transition-state theory on optB88-vdW//r2SCAN+rVV10 gives the reaction O-H* + NiCp2 → O-Ni(C5H5)* + CpH (NiCp2 = bis(cyclopentadienyl)nickel) at a full inhibitor layer of (dimethylamino)trimethylsilane (bound by SiMe3(NMe2) + H* → SiC3H9* + C2H7N; 2.8 per nm²), less one molecule per cell, on a-SiO2 (4.1 OH/nm²) (1.45 nm² supercell, gas pressure 10 Pa) (remark: not checked against measurements; one patch of a glass that a learned potential made; the slab has a lower form; with estimated vibrations) an Arrhenius activation energy Ea with the adsorbed state as initial state, T = 250 °C of 1.17 eV, a log10(k/s⁻¹) from the adsorbed state at 250 °C of 0.5, a log10(k_rev/s⁻¹) at 250 °C of 2.5, an Ea for desorption of the gaseous product (Arrhenius, 250 °C) of 1.09 eV, a log10 of the first-order rate constant for desorption of the gaseous product in s⁻¹ at 250 °C of 6.2 and a log10 of the probability of reaction per gas-surface collision at 250 °C of -8.1.
optB88-vdW//r2SCAN+rVV10 predicts that the reaction Ru(acac)2(CO)2 → C12H13O6Ru* + H* (by C-H scission, with the H going to the surface's N; Ru(acac)2(CO)2 = bis(acetylacetonato)dicarbonylruthenium) at a full inhibitor layer of aniline (bound by aniline → C6H6N* + ½ H2; 4.5 per nm²) on bare (100) face of TiN (1.78 nm² surface unit cell) (remark: not checked against measurements; from a constrained structure, not a true saddle) has an ETS relative to the separated reactants of 3.49 eV, a surface reaction barrier starting from the adsorbed state of 4.29 eV and a change in transition-state energy due to the inhibitor (inhibited − uninhibited, most favorable site on each) of 5.38 eV.
optB88-vdW//r2SCAN+rVV10 predicts that the reaction HfCp2Me2 → C12H15Hf* + H* (by C-H scission; HfCp2Me2 = bis(cyclopentadienyl)dimethylhafnium) at a full inhibitor layer of 3-hexyne (bound by hexyne → C6H9* + ½ H2; 3.2 per nm²), less one molecule per cell, on bare Ru(0001) (1.57 nm² cell) (remark: not checked against measurements) has an ETS relative to the separated reactants of 1.26 eV, a surface reaction barrier starting from the adsorbed state of 1.99 eV, a change in transition-state energy due to the inhibitor (inhibited − uninhibited, most favorable site on each) of 2.23 eV and an energy of the adsorbed products relative to the separated reactants of 0.80 eV.
transition-state theory on r2SCAN+rVV10 gives the reaction O-[C3H9Si]* + GaMe3 → O-GaMe2* + [C3H9Si]Me (GaMe3 = trimethylgallium) at a full inhibitor layer of (dimethylamino)trimethylsilane (bound by SiMe3(NMe2) + H* → SiC3H9* + C2H7N; 2.5 per nm²), less one molecule per cell, on amorphous HfO2 with 6.7 OH per nm² (1.19 nm² cell, gas at 10 Pa) (remark: not checked against measurements; one patch of a glass that a learned potential made; with estimated vibrations) a log10 of the net rate per site in s⁻¹ at 150 °C, ignoring competing reactions of -17.3, a log10 of the net rate per site in s⁻¹ at 250 °C, ignoring competing reactions of -14.5 and a log10 of the net rate per site in s⁻¹ at 350 °C, ignoring competing reactions of -12.5.
transition-state theory on r2SCAN+rVV10 gives the reaction O-H* + HfCl4 → O-HfCl3* + HCl at a full inhibitor layer of bis(dimethylamino)dimethylsilane (bound by SiMe2(NMe2)2 + H* → SiC4H12N* + C2H7N; 2.0 per nm²) on amorphous MoO3 slab with a surface OH density of 4.1 per nm², modeling the native oxide on molybdenum (1.46 nm² supercell, gas pressure 10 Pa) (remark: not checked against measurements; from a constrained structure, not a true saddle; one patch of a glass that a learned potential made; the products lie above the transition state; the separated products may be too high; the top may be a constrained point on the way into the layer; with estimated vibrations) a log10 of the net rate per site in s⁻¹ at 150 °C, ignoring competing reactions of 3.2, a log10 of the net rate per site in s⁻¹ at 250 °C, ignoring competing reactions of 3.3 and a log10 of the net rate per site in s⁻¹ at 350 °C, ignoring competing reactions of 3.2.
optB88-vdW//r2SCAN+rVV10 predicts that the reaction RuO4 → RuO4* (between the inhibitors) at a full inhibitor layer of butyltrihydroxysilane (bound by Si(nBu)(OH)3 → SiC4H11O3* + ½ H2; 5.4 per nm²), less one molecule per cell, on Cu(111) (clean surface) (1.48 nm² surface unit cell) (remark: not checked against measurements; the inhibitors move aside, over an unknown barrier; the reference layer relaxed to a lower form) has an energy of the adsorbed products relative to the separated reactants of -1.25 eV.
transition-state theory on rev-vdW-DF2//r2SCAN+rVV10 gives the reaction Hf(NMe2)4 → Hf(NMe2)3* + NMe2* (Hf(NMe2)4 = tetrakis(dimethylamido)hafnium) at a full inhibitor layer of acetone (bound by acetone → C3H5O* + ½ H2; 4.7 per nm²) on W(110) (clean surface) (1.48 nm² supercell, gas pressure 10 Pa) (remark: not checked against measurements; a structure isn't fully relaxed; from a constrained structure, not a true saddle; the final products' energy is unknown; with estimated vibrations) a log10 of the net rate per site in s⁻¹ at 150 °C, ignoring competing reactions of -41.9, a log10 of the net rate per site in s⁻¹ at 250 °C, ignoring competing reactions of -35.2 and a log10 of the net rate per site in s⁻¹ at 350 °C, ignoring competing reactions of -30.7.
RPBE//r2SCAN+rVV10 predicts that the reaction C6H13S* → C6H13* + S* at a full inhibitor layer of hexanethiol (bound by HexSH → C6H13S* + ½ H2; 5.9 per nm²) on Mo(110) (clean surface) (1.54 nm² surface unit cell) (remark: r2SCAN+rVV10 missed its lab check on layers' densities and losses) has an activation barrier of 0.96 eV.
transition-state theory on optB88-vdW//r2SCAN+rVV10 predicts that the reaction O-H* + SiCl4 → O-SiCl3* + HCl on a-Al2O3 (7.2 OH/nm²) (1.11 nm² supercell, gas pressure 10 Pa) (remark: r2SCAN+rVV10 missed its lab check on sticking probabilities; a lower path may exist; an adduct forms first, over the path's highest saddle; includes a surface proton's move; one patch of a glass that a learned potential made; other bonds change too; the slab has a lower form) has a log10 of the net rate per site in s⁻¹ at 150 °C, ignoring competing reactions of 4.2, a log10 of the net rate per site in s⁻¹ at 250 °C, ignoring competing reactions of 3.9, a log10 of the net rate per site in s⁻¹ at 350 °C, ignoring competing reactions of 3.4 and a log10 of the net rate per site in s⁻¹ at 450 °C, ignoring competing reactions of 2.9.
transition-state theory on optB88-vdW//r2SCAN+rVV10 predicts that dicobalt hexacarbonyl tert-butylacetylene adsorbed on amorphous Si3N4 with 4.3 NH2 and 4.3 NH per nm² (1.16 nm² cell) (remark: not checked against measurements; a lower, reacted state exists; one patch of a glass that a learned potential made; the slab has a lower form) has an activation energy of non-dissociative desorption at 250 °C (Arrhenius) of 1.04 eV, a log10[k_des,mol (s⁻¹)] at 150 °C of 6.4, a log10[k_des,mol (s⁻¹)] at 250 °C of 8.8, a log10[k_des,mol (s⁻¹)] at 350 °C of 10.4 and a log10[k_des,mol (s⁻¹)] at 450 °C of 11.5.
optB88-vdW//r2SCAN+rVV10 predicts that the reaction Ru(dmbd)(CO)2* + H2 → RuH(CO)2(dmbd·H)* on hydroxylated monoclinic ZrO2(-111), with 4.5 bridging OH per nm², carrying the product of Ru(dmbd)(CO)3 → Ru(dmbd)(CO)2* + CO (1.33 nm² surface unit cell) (remark: not checked against measurements; an unconfirmed saddle) has a surface reaction barrier starting from the adsorbed state of 1.40 eV and an ETS relative to the separated reactants of 1.20 eV.